Simulation summary

## cubic Y2O3 [Ia-3], Ca on Y's site next to F on O's site, in its lowest form at each charge
HSEsol results
remark: the supercell may bias an open shell's anisotropy; not checked against measurements
lowest (most negative or least positive) strain derivative of the formation energy among defect orientations, (001) biaxial tension, charge state +1, Fermi level at the valence band maximum: -58 meV/%
maximum dE_f/dε over defect orientations for biaxial tensile strain in the (001) plane, q = +1, E$_F$ at the VBM: -18 meV/%
minimum ∂E$_{form}$/∂ε over orientations, uniaxial tension along [110] with lateral relaxation, charge state +1, Fermi level at E$_v$: -26 meV/%
strain coefficient of the formation energy (tension positive) for uniaxial loading along [110] with free lateral relaxation, most positive over orientations, charge +1, Fermi level at E$_V$: -5 meV/%

## zircon-type HfSiO$_4$, defect pair of Al substituting for Si and an O monovacancy, global-minimum configuration found for each charge state
hybrid DFT (HSE06) results
remark: the supercell may bias an open shell's anisotropy; not checked against measurements
biaxial strain coefficient of the formation energy, (001) plane, tensile strain positive, charge state q = 0: 7 meV/%
strain sensitivity of the defect formation energy under [100] uniaxial tensile stress, signed minimum over orientations (q = 0): -4 meV/%
maximum ∂E$_{form}$/∂ε over orientations, uniaxial tension along [100] with lateral relaxation, charge state 0: 10 meV/%

## monoclinic HfO$_2$ [P2$_1$/c], defect pair of Ti substituting for Hf and Y substituting for Hf, global-minimum configuration found for each charge state
DD-r2SCAN results
remark: the pair may not be bound; the supercell may bias an open shell's anisotropy; not checked against measurements
sensitivity of the defect formation energy to biaxial tensile strain in the (001) plane, charge state -3, electron chemical potential at the VBM: -279 meV/%
strain derivative of the defect formation energy under uniaxial tension along [100], charge state -3, Fermi level at the VBM: -215 meV/%

## Cu$_2$O [Pn$\bar{3}$m], defect pair of Cl substituting for O and a Cu monovacancy, global-minimum configuration found for each charge state
DD-r2SCAN results
remark: the supercell may bias an open shell's anisotropy; not checked against measurements
lowest (most negative or least positive) strain derivative of the formation energy among defect orientations, (001) biaxial tension, charge state -1, Fermi level at the valence band maximum: 11 meV/%
maximum dE_f/dε over defect orientations for biaxial tensile strain in the (001) plane, q = -1, E$_F$ at the VBM: 16 meV/%
minimum ∂E$_{form}$/∂ε over orientations, uniaxial tension along [110] with lateral relaxation, charge state -1, Fermi level at E$_v$: -10 meV/%
strain coefficient of the formation energy (tension positive) for uniaxial loading along [110] with free lateral relaxation, most positive over orientations, charge -1, Fermi level at E$_V$: 16 meV/%

## alpha-quartz SiO2 [P3221], Al on Si's site next to Al on Si's site, in its lowest form at each charge
HSEsol results
remark: the supercell may bias an open shell's anisotropy; not checked against measurements
sensitivity of the defect formation energy to biaxial tensile strain in the (001) plane, charge state +1, electron chemical potential at the VBM: -116 meV/%
minimum ∂E$_{form}$/∂ε over orientations, uniaxial tension along [100] with lateral relaxation, charge state +1, Fermi level at E$_v$: -77 meV/%
strain coefficient of the formation energy (tension positive) for uniaxial loading along [100] with free lateral relaxation, most positive over orientations, charge +1, Fermi level at E$_V$: -11 meV/%

## MgO [Fm-3m], Rh on Mg's site, in its lowest form at each charge
DFT (r2SCAN) results
remark: the supercell may bias an open shell's anisotropy; not checked against measurements
sensitivity of the defect formation energy to biaxial tensile strain in the (001) plane, charge state -1, electron chemical potential at the VBM: -130 meV/%
strain derivative of the defect formation energy under uniaxial tension along [110], charge state -1, Fermi level at the VBM: -62 meV/%

## rock-salt ZrN [Fm-3m], Zn on Zr's site
DFT (r2SCAN) results
remark: not checked against measurements
slope of the defect formation energy versus biaxial strain in the (001) plane (tensile positive): 66 meV/%
formation energy change per unit tensile strain under [100] uniaxial stress: 27 meV/%

## sinoite (Si$_2$N$_2$O), Sc substituting for Si, global-minimum configuration found for each charge state
DFT (r2SCAN) results
remark: the supercell may bias an open shell's anisotropy; not checked against measurements
biaxial strain coefficient of the formation energy, (001) plane, tensile strain positive, charge state q = 0: -202 meV/%
strain coefficient of the formation energy for uniaxial stress along [100], tension positive, charge state q = 0: -132 meV/%

## β-Si$_3$N$_4$, defect pair of Mg substituting for Si and an interstitial H atom, global-minimum configuration found for each charge state
DD-r2SCAN results
remark: the supercell may bias an open shell's anisotropy; not checked against measurements
biaxial strain coefficient of the formation energy, (001) plane, tensile strain positive, charge state q = 0: -307 meV/%
strain sensitivity of the defect formation energy under [100] uniaxial tensile stress, signed minimum over orientations (q = 0): -163 meV/%
maximum ∂E$_{form}$/∂ε over orientations, uniaxial tension along [100] with lateral relaxation, charge state 0: -41 meV/%